compound; symmetry; system; functional; result
ZnSiN2; P3m1; +1.2% biaxial strain in the (0001) plane; PBE; "strain energy per atom 3.484 meV atom⁻¹; average in-plane stress (tensile positive) 4.372 GPa"
Li3Bi; P63/mmc; +0.8% uniaxial strain along [11-20]; vdW-DF-C09; "strain energy per atom 0.292 meV atom⁻¹; uniaxial normal stress (compression negative) 0.542 GPa"
ordered Sn0.5Si0.5O2; #3; biaxial ε∥ = +1%, (001) plane; PBE; "strain energy per atom 0.523 meV atom⁻¹; average in-plane stress (tensile positive) 0.572 GPa"
HfNF; #2; (001) in-plane biaxial strain of +2%, no out-of-plane cell relaxation; PBE; "strain energy per atom 7.410 meV atom⁻¹; average in-plane stress (tensile positive) 4.577 GPa"
ordered Ga0.5Al0.5P0.5As0.5; #160; biaxial ε∥ = -1%, (11-20) plane; PBEsol; "strain energy per atom 2.288 meV atom⁻¹; average in-plane stress (tensile positive) -1.653 GPa"
NbWTe4; -; nanosheet, uniaxial Δa/a0 = +1%, with a the shortest lattice vector; PET-OMat-S (machine-learned potential); "strain energy per atom 0.603 meV atom⁻¹; in-plane uniaxial stress (+ tensile, − compressive) 0.513 N/m"
Co2NiSi6; #164; biaxial ε∥ = -1.5%, (0001) plane; PET-OMat-S (machine-learned potential); "strain energy per atom 4.906 meV atom⁻¹; average in-plane stress (tensile positive) -4.009 GPa"
NaZnP; #129; uniaxially strained by +3% along [001], zero transverse strain; PET-OMAD-S (machine-learned potential); "strain energy per atom 3.337 meV atom⁻¹; uniaxial normal stress (compression negative) 1.808 GPa"